Computed values

orthorhombic NiLuC₂ (space group Amm2); vdW-DF2; formation enthalpy -0.3 eV atom⁻¹